Simulation summary

At the DFT (r2SCAN) level, orthorhombic La₃GaOS₅(001) surface (Pnma) (S-terminated, with GaS beneath) shows an outer atoms move out from slab middle (S) of -0.02 Å.